First-principles data

rev-vdW-DF2//r²SCAN+rVV10 predicts that bis(2,4-dimethylpentadienyl)ruthenium adsorbed on a full inhibitor layer of acetic acid (bound by AcOH + OH* → C2H3O2* + H2O; 3.4 per nm²) on a-SiO2 with a surface OH coverage of 4.1 per nm² (1.45 nm² surface unit cell) (remark: not checked against measurements; one patch of a glass that a learned potential made; the slab has a lower form) has a molecular adsorption energy (negative if bound) of -0.68 eV.